formula & space group & case & method & result \\
\hline
AgBSe$_2$ & No. 2 & holes in the valence band & HSE06+SOC & Seebeck coefficient α for a doping density of 1e+18/cm³ at 900 K 677 μV/K; Seebeck coefficient α for a doping density of 1e+19/cm³ at 900 K 480 μV/K; Seebeck coefficient α for a doping density of 1e+20/cm³ at 900 K 285 μV/K; Seebeck coefficient α for a doping density of 1e+21/cm³ at 900 K 114 μV/K \\
BaV(SO$_4$)$_2$ & No. 148 & - & r²SCAN+U & 298 K rms displacement ⟨u_c²⟩^(1/2) of barium atoms 0.106 Å; u$_{rms}$ of Ba perpendicular to c at 298 K 0.089 Å; 298 K rms displacement ⟨u_c²⟩^(1/2) of vanadium atoms 0.081 Å; u$_{rms}$ of V perpendicular to c at 298 K 0.075 Å; 298 K rms displacement ⟨u_c²⟩^(1/2) of sulfur atoms 0.084 Å; u$_{rms}$ of S perpendicular to c at 298 K 0.074 Å \\